Crystal & Space group & System & Functional & Surface energy γ [J m⁻²] \\
\hline
IrCuO4 & I41md & (110) surface, 4.4 Å film & DFT (PBEsol) & 1.10 \\
Ta3VW4 & P4/mmm & (110) surface, 4.5 Å film & PET-OMAD-S (machine-learned potential) & 3.01 \\